| crystal | space group | functional | calculated direct QP gap (G₀W₀+SOC) [eV] | calculated difference between the direct and fundamental band gaps (G0W0+SOC) [eV] |
|---|---|---|---|---|
| SrHgGeSe4 | Ama2, no. 40 | G₀W₀@r2SCAN (with r2SCAN's spin-orbit coupling added) | 2.30 | 0.00 |
| Hg2GeF6 | R3m, no. 160 | G₀W₀@r2SCAN (with r2SCAN's spin-orbit coupling added) | 4.51 | 0.39 |
| PbTeO3 | P21/m | G₀W₀@r2SCAN (with r2SCAN's spin-orbit coupling added) | 3.65 | 0.25 |
| CsSrAs | Pnma | G₀W₀@r2SCAN (with r2SCAN's spin-orbit coupling added) | 2.70 | 0.06 |
| Na3AuS2 | R-3c, no. 167 | G₀W₀@r2SCAN (with r2SCAN's spin-orbit coupling added) | 4.71 | 0.40 |
| Tl2Mo2O7 | P-1, no. 2 | G₀W₀@r2SCAN (with r2SCAN's spin-orbit coupling added) | 4.96 | 0.00 |
| MoTeO5 | Ima2, no. 46 | G₀W₀@r2SCAN (with r2SCAN's spin-orbit coupling added) | 4.19 | 0.00 |
| NaSb3O4I2 | P1, no. 1 | G₀W₀@r2SCAN (with r2SCAN's spin-orbit coupling added) | 3.81 | 0.19 |
| CdGa2Ge2Te2Br2 | R-3m, no. 166 | G₀W₀@r2SCAN (with r2SCAN's spin-orbit coupling added) | 1.46 | 0.00 |
| Ca2LuAsO6 | R-3, no. 148 | G₀W₀@r2SCAN (with r2SCAN's spin-orbit coupling added) | 6.68 | 0.29 |
| ZrOTe | P4/nmm, no. 129 | G₀W₀@r2SCAN (with r2SCAN's spin-orbit coupling added) | 1.61 | 0.24 |
| CaICl | P3m1, no. 156 | G₀W₀@r2SCAN (with r2SCAN's spin-orbit coupling added) | 6.13 | 0.00 |
| Li2SnGeS4 | Cm, no. 8 | G₀W₀@r2SCAN (with r2SCAN's spin-orbit coupling added) | 3.13 | 0.08 |
| Tl3PO3S | P63, no. 173 | G₀W₀@r2SCAN (with r2SCAN's spin-orbit coupling added) | 3.84 | 0.18 |
| KBiOCl2 | Cmcm, no. 63 | G₀W₀@r2SCAN (with r2SCAN's spin-orbit coupling added) | 5.49 | 0.02 |
| aluminogermanate sodalite Na4Al3Ge3O12I | - | G₀W₀@r2SCAN (with r2SCAN's spin-orbit coupling added) | 6.60 | 0.00 |
| ZnIn2SeS3 | P21/m, no. 11 | G₀W₀@r2SCAN (with r2SCAN's spin-orbit coupling added) | 2.39 | 0.00 |
| AgScS2 | Fd-3m, no. 227 | G₀W₀@r2SCAN (with r2SCAN's spin-orbit coupling added) | 2.96 | 0.29 |
| KGeH3 | Cm, no. 8 | G₀W₀@r2SCAN (with r2SCAN's spin-orbit coupling added) | 4.97 | 0.18 |
| thortveitite-type Cd2As2O7 | - | G₀W₀@r2SCAN (with r2SCAN's spin-orbit coupling added) | 4.94 | 0.51 |
| Rb2ZrS3 | Cmcm | G₀W₀@r2SCAN (with r2SCAN's spin-orbit coupling added) | 3.35 | 0.00 |
| Cs2NaAs7 | R3m, no. 160 | G₀W₀@r2SCAN (with r2SCAN's spin-orbit coupling added) | 2.46 | 0.23 |
| SrGa2AsH2 | P1, no. 1 | G₀W₀@r2SCAN (with r2SCAN's spin-orbit coupling added) | 1.39 | 0.00 |
| KSnAs3O6 | R3, no. 146 | G₀W₀@r2SCAN (with r2SCAN's spin-orbit coupling added) | 6.02 | 0.13 |
| CaBrCl | Pnma, no. 62 | G₀W₀@r2SCAN (with r2SCAN's spin-orbit coupling added) | 7.17 | 0.00 |
| K3VO4 | I-42m, no. 121 | G₀W₀@r2SCAN | 6.89 | 0.21 |
| GaGeSe | R-3m, no. 166 | G₀W₀@r2SCAN (with r2SCAN's spin-orbit coupling added) | 1.26 | 0.00 |
| CsZnH3 | Immm, no. 71 | G₀W₀@r2SCAN (with r2SCAN's spin-orbit coupling added) | 6.61 | 0.26 |
| NaAsTe2 | Cc, no. 9 | G₀W₀@r2SCAN (with r2SCAN's spin-orbit coupling added) | 1.42 | 0.36 |
| RbTlBi2S4 | C2, no. 5 | G₀W₀@r2SCAN (with r2SCAN's spin-orbit coupling added) | 1.81 | 0.03 |
| Pb(BF4)F | Cm, no. 8 | G₀W₀@r2SCAN (with r2SCAN's spin-orbit coupling added) | 7.59 | 0.26 |
| Tl3BaInI6 | I4mm, no. 107 | G₀W₀@r2SCAN (with r2SCAN's spin-orbit coupling added) | 3.04 | 0.30 |